Computed values

| Compound | Space group | Case | Theory | Remark | Result |
|---|---|---|---|---|---|
| WMoSe4 | Pmma | - | MACE-MPA-0+D3(BJ) (machine-learned potential) | - | mean atomic volume 21 Å³ per atom |
| Nb3Sb | P42/mmc | Pb substituting for Sb, under -2.4% of biaxial strain in the (001) plane, 25% Pb | LDA | doubtful | D(E) averaged from about 0.4 eV below to about 0.4 eV above EF 0.654 states/eV per atom |